Simulation summary

We ran AFQMC on Li₃HF₂ (Immm) and found that its energy of cohesion is 3.795 eV per atom.
When AlSiO₃ (P3̄1m) is calculated with AFQMC, the energy of cohesion is 6.312 eV per atom.
When AlKS₂ (Ama2) is calculated with AFQMC, the energy of cohesion is 4.098 eV per atom.
When Li2AgPSe2S2 (Fmm2) is calculated with AFQMC, the energy of cohesion is 3.351 eV per atom.
When ZnO (hexagonal, P63mc) is measured, the cohesive energy is 3.7563 eV per atom (0 K). When ZnO (F4̄3m) is calculated with AFQMC, the energy of cohesion is 3.771 eV per atom.
We ran AFQMC on ordered Cs₀.₅K₀.₅Br (Fm3̄m) and found that its energy of cohesion is 3.084 eV per atom.
When CsHBrI (Pm) is calculated with AFQMC, the energy of cohesion is 2.483 eV per atom.
When TlBr2I (C2/m) is calculated with AFQMC, the energy of cohesion is 2.184 eV per atom.
When CuSiAsO (R3m) is calculated with AFQMC, the energy of cohesion is 4.278 eV per atom.
When NaBO₂ (I4̄2d) is calculated with AFQMC, the energy of cohesion is 5.564 eV per atom.
When InAsO3 (R3m) is calculated with AFQMC, the energy of cohesion is 4.309 eV per atom.
When cubic CaSiO3 perovskite (Pm-3m) is calculated with AFQMC, the energy of cohesion is 6.094 eV per atom.
When Al2PSb (Pmc21) is calculated with AFQMC, the energy of cohesion is 3.857 eV per atom.
Experiment gives TlI (Cmcm) a cohesive energy of 2.1 eV per atom. When TlI (P2₁/m) is calculated with AFQMC, the energy of cohesion is 2.629 eV per atom.
We ran AFQMC on CdSiP₂ chalcopyrite and found that its energy of cohesion is 3.500 eV per atom.
Measurements on GeTe (R3m) find a cohesive energy of 589 kJ/mol (heats of formation). We ran AFQMC on rock salt GeTe and found that its energy of cohesion is 3.103 eV per atom.
When AuNaC₂ (C2/m) is calculated with AFQMC, the energy of cohesion is 4.719 eV per atom.
When SiTeS (Ima2) is calculated with AFQMC, the energy of cohesion is 3.769 eV per atom.
We ran AFQMC on B₂PN (Amm2) and found that its energy of cohesion is 5.351 eV per atom.
We ran AFQMC on PbSeS (Pmn2₁) and found that its energy of cohesion is 3.279 eV per atom.
When BaTe (Fm-3m) is measured, the cohesive energy is 707 kJ/mol (heats of formation). We ran AFQMC on CsCl-type BaTe and found that its energy of cohesion is 4.066 eV per atom.
We ran AFQMC on ordered Ge₀.₂Si₀.₈C (I4̄) and found that its energy of cohesion is 6.290 eV per atom.
We ran AFQMC on InCsTe (P3m1) and found that its energy of cohesion is 2.632 eV per atom.
When cubic MgSiO₃ perovskite is calculated with AFQMC, the energy of cohesion is 5.577 eV per atom.